When NaYZnSe3 in P2_1/m is calculated with r2SCAN+rVV10, the electron effective mass m_e* along the b direction is 0.31 m0, the electron effective mass along a is 0.51 m0 and the effective mass of electrons along the ab-plane normal is 13 m0.